Crystal, Symmetry, System, Theory, Remark, Result
Cs2TeCl4I2, I4/mmm, -, DFT (r2SCAN), -, conduction-band effective mass 0.42 mₑ
Co2Ni3(110) slab, I4/mmm, 5.2 Å slab, hybrid DFT (HSE06), "doubtful: the run may have ended in a false, metastable or unconverged electronic or spin state", "near-Fermi-level density of states (DOS, window half-width ≈ 0.2 eV) 0.164 states/eV per atom; DOS spin polarization near E_F 37.13 %; largest atomic spin magnetic moment 2.329 μ_B"